When CdAsP [I212121] is calculated with PET-MAD-S 1.6 (machine-learned potential), the atomic volume is 24 A^3/atom.